First-principles data

According to DFT-r2SCAN, InGa6Sb5As2 (R3m) (-1.5% biaxial strain in the (0001) plane) has a lattice strain Δd/d<sub>0</sub> of the (0001) planes of 0.711 %.
According to DFT-HSE06, Hg<sub>2</sub>Cd<sub>4</sub>S<sub>3</sub>Se<sub>3</sub> (P3m1) (biaxially strained by +0.8% in the (0001) plane) has a lattice strain Δd/d<sub>0</sub> of the (0001) planes of -0.667 %.
At the DFT-r2SCAN level, BaNi<sub>3</sub> (R-3m) (biaxially strained by +3% in the (0001) plane) shows a lattice strain Δd/d<sub>0</sub> of the (0001) planes of -0.974 %.
According to r²SCAN+D3(BJ), HfTi<sub>2</sub>Te<sub>6</sub> (P-31m) (biaxially strained by -1.2% in the (0001) plane) has a lattice strain Δd/d<sub>0</sub> of the (0001) planes of 0.821 %.
At the DFT-HSE06 level, SrCaAg<sub>2</sub>AsP (P-3m1) (biaxially strained by +3% in the (0001) plane) shows a lattice strain Δd/d<sub>0</sub> of the (0001) planes of -2.115 %.
At the DFT-PBEsol level, Ni<sub>2</sub>Cu (P-3m1) (biaxially strained by -0.75% in the (0001) plane) shows a lattice strain Δd/d<sub>0</sub> of the (0001) planes of 0.477 %.
According to DFT-r2SCAN, HfZr<sub>2</sub>Co<sub>9</sub> (R-3m) (biaxially strained by -2% in the (0001) plane) has a lattice strain Δd/d<sub>0</sub> of the (0001) planes of 1.479 %.
According to DFT-r2SCAN, TiCo<sub>2</sub>IrSi<sub>5</sub> (P3m1) (biaxially strained by +0.5% in the (0001) plane) has a lattice strain Δd/d<sub>0</sub> of the (0001) planes of -0.470 %.